Crystal; Case; Functional; Remark; E_seg at the most stable site (reference: most stable site in bulk Mo, negative = bound) [eV]
bcc Mo Σ5 (210)[001] symmetrical tilt grain boundary containing Al; 1.13 solutes per nm² of boundary; RPBE; the same calculation in r2SCAN missed its lab check; -0.25